Calculations on hexagonal Ga2Sr in No. 191 (+1.5% [1-100] uniaxial strain) with DFT-PBEsol yield a density of states N(E) averaged over approximately EF ± 0.2 eV of 0.457 states/eV per atom, a Fermi-surface average of vF of 5.392 10⁵ m/s, a strain energy of 1.951 meV atom⁻¹ and an axial stress under uniaxial loading (tensile positive) of 1.685 GPa.
Calculations on orthorhombic In2Cu3 in No. 64 with DFT (r2SCAN) yield a density of states N(E) averaged over approximately EF ± 0.2 eV of 0.302 states/eV per atom and a structural energy difference relative to the P-3m1 form of 24.15 meV atom⁻¹.
Calculations on MnFe2CoNi in Fmm2 (+2% uniaxial strain along [010]) with DFT-PBEsol yield a magnetic moment of 1.50 μ_B/atom.
With hybrid DFT (HSE06), we obtain for tetragonal SnMgLi2Se4 in No. 82 an electron band mass of 0.32 m_e.
With HISS, we obtain for Sc2TaN3O in Immm a computed direct gap Eg,dir of 1.707 eV and a harmonic mean of the directional hole effective masses of 0.608 m_e.
With BEEF-vdW, we obtain for trigonal Pb4In2CuAu in No. 156 (remark: doubtful) a density of states N(E) averaged over approximately EF ± 0.2 eV of 0.481 states/eV per atom.
Calculations on tetragonal CoPd4Mg5 in No. 123 with DFT-PBEsol yield a volume of 15.1 Å3/atom.
Calculations on Pb6GeSi5 in P3m1 with DFT-PBEsol yield a formation energy per atom of 0.41 eV/atom.
With TPSS, we obtain for hexagonal CdCsSb in No. 186 a formation energy per atom of -0.31 eV/atom.
With r2SCAN+D4, we obtain for orthorhombic CTe2 in No. 64 a computed direct gap Eg,dir of 1.070 eV.
With DFT (LDA), we obtain for orthorhombic MgBaS2 in No. 59 a harmonic mean of the directional hole effective masses of 0.578 m_e.
Calculations on CaBi2TiO6 in R3 with hybrid DFT (HSE06) yield a computed band gap of 4.19 eV.
Calculations on orthorhombic Ga3PtY4 in No. 44 (under 2 GPa pressure) with DFT (r2SCAN) yield a density of states N(E) averaged over approximately EF ± 0.2 eV of 0.612 states/eV per atom.
With DFT (LDA), we obtain for tetragonal Bi2Ba5OSe in No. 123 a median energy of optical transitions of 2.881 eV.
With DFT (LDA), we obtain for monoclinic SnBa3Te3S in No. 8 a computed band gap of 1.22 eV.
Calculations on tetragonal PbZn2AuBa in No. 107 with hybrid DFT (HSE06) yield a formation energy per atom of -0.42 eV/atom.